{"formula": "V3B4", "sg": "Immm", "xc": "optB88-vdW//rev-vdW-DF2", "remark": "not checked against measurements", "enthalpy of formation [eV per atom]": -0.79, "expt.": "formation enthalpy = -486.6 kJ/mol, or -0.72047 eV/atom (298 K)"}
{"formula": "gaseous WMe", "case": "name: methyltungsten", "xc": "binary-encounter-Bethe (BEB) theory on Hartree-Fock orbitals with an ωB97M-V threshold", "remark": "not checked against measurements; Hartree-Fock's electronic state may differ from DFT's", "Maxwell-averaged electron ionisation rate coefficient ⟨σv⟩ at T_e = 2 eV [m³/s]": 9.3e-16, "Maxwell-averaged electron ionisation rate coefficient ⟨σv⟩ at T_e = 3 eV [m³/s]": 5.1e-15, "Maxwell-averaged electron ionisation rate coefficient ⟨σv⟩ at T_e = 5 eV [m³/s]": 2.4e-14, "Maxwell-averaged electron ionisation rate coefficient ⟨σv⟩ at T_e = 10 eV [m³/s]": 9.3e-14}